Computed values

KTl$_2$InCl$_4$ (I4/mmm, #139), neutral chlorine-site vacancy (VCl), Cl-rich conditions / r²SCAN+rVV10 / formation energy 3.6 eV
LiBaCuGe(101) surface (P2$_1$/m, #11) / PBE / workfunction 2.1 eV
ScOsSi (P4/nmm, #129) / r²SCAN / ρ$_{calc}$ 8.35 g/cm³ / energy relative to the most stable decomposition products 167 meV/atom / atomization energy per atom 6.29 eV atom⁻¹ / density of states at the Fermi level 0.62 per eV per atom
Cu: the Cu(111) surface with 1 O and 1 Si added, structure 3d9686 / our DFT code (PBEsol) / E$_{rel}$ (start = 0) -0.02 eV
4H-SiC, doped with 10^20.08 cm⁻³ Al, grown at 1350 °C with anion share 1 and 10^−1 bar of hydrogen / VASP (PBEsol) (remark: hydrogen from H2 or its compound with the anion, whichever gives it the lower chemical potential) / decimal logarithm of the hole number density per cubic centimetre 19.53 / acceptor energy level 0.160 eV / base-10 logarithm of the compensating charge per cubic centimeter 15.61 / supersaturation (μ − μ$_{sat}$) 0.207 eV
Rb$_2$B$_4$N$_4$S (P6$_3$/mmc, #194) / HSE06 / theoretical direct band gap 2.32 eV
Ca$_5$Pd$_2$Bi (I4/mcm, #140) / LDA / magnetic moment per atom 0.0 μB/atom
AcCl$_3$ (P6$_3$/m, #176) / r²SCAN / theoretical direct band gap 5.66 eV
Ti$_5$N$_4$ (I4/mmm, #139) / r²SCAN / magnetic moment per atom 0.0 μB/atom
C40 VSi2 (P6222) / r²SCAN / ρ$_{calc}$ 4.75 g/cm³ / energy relative to the most stable decomposition products -115 meV/atom / atomization energy per atom 5.13 eV atom⁻¹ / density of states at the Fermi level 0.52 per eV per atom [experiment: density = 4.66 g/cm³ (X-ray)]
Al$_3$Sc alloyed with 6% Hf occupying Sc sites / VASP (PBEsol), unrelaxed / antiphase boundary energy on the slip plane 703 mJ/m² / cross-slip plane antiphase boundary energy 534 mJ/m² / solute-induced change in lattice parameter -0.176 %
AcPdP (P-6m2) / r²SCAN / volume 23 Å³/atom
TlCaI3 (Pnma) / r²SCAN+rVV10 / ΔE$_f$ -1.4 eV atom⁻¹
Ba2Bi3 (Immm), (112) surface / PBE / workfunction 3.2 eV
anti-Ruddlesden-Popper Ba$_4$Bi$_2$O(001) surface / PBE / surface energy γ 0.2 J/m²
LiOH·H$_2$O (C2/m, #12) / HSE06 / theoretical energy gap 6.6 eV
LaLuTe$_3$ (Cmcm, #63) / PBE / magnetic moment per atom 0.0 μB/atom
Ag$_3$Pd/Pd(111) surface (T = 150 °C) / RPBE adsorption energies and vibrations in a desorption rate by detailed balance / desorption T 332 K
Be(OH)$_2$ (Aea2, #41) / HSE06 / theoretical energy gap 7.6 eV
La$_3$YSb$_2$(111) surface (P$\bar{4}$m2, #115) / r²SCAN+rVV10 / surface energy γ 0.9 J/m²
CrTiO$_5$(001) surface (P$\bar{1}$, #2), spin polarization neglected / r²SCAN+rVV10 / ionization energy 8.8 eV
SmAlO$_3$ (R$\bar{3}$c, #167), hydrogen interstitial defect (H$_{i}$) / r²SCAN (remark: 4f moments left out) / E$_{bind}$ (single H interstitial) -3.66 eV / ΔV on adding one H atom 4.5 Å³ / change in total cell magnetisation on addition of one hydrogen atom 0.98 μB
Ca3InP3 (Pnma) / r²SCAN / ρ$_{calc}$ 3.22 g/cm³ / energy relative to the most stable decomposition products -15 meV/atom / atomization energy per atom 3.85 eV atom⁻¹ [experiment: density = 3.25 g/cm³ (orthorhombic, X-ray density)]
Ac$_2$CuSi$_2$(010) surface (Cmcm, #63) / r²SCAN / workfunction 2.3 eV